[LAK on r2SCAN geometries] amorphous InGaZnO4 (cooled at 270 K/ps), In atom (with a share of the trapped electrons; neighbours O at 2.19, 2.21, 2.22, 2.34 and 2.52 Å; nearest metal In at 2.66 Å; 4.64 Å from the defect) at an O vacancy holding one H (charge -1; as H on metal; the missing O was bonded to 1 In, 1 Ga and 1 Zn; nearest metals Zn at 1.5 Å, Ga at 2.0 Å, In at 2.8 Å, In at 3.2 Å and Ga at 3.3 Å) (remark: such values missed their lab check, which had only other elements; a learned potential made the glass; it may ionize in a larger cell; metals trap two of the electrons, and in HSE06 such forms are almost never as stable as charge +1): quadrupole coupling C_Q of ¹¹⁵In = -336 MHz, field-gradient asymmetry η = 0.74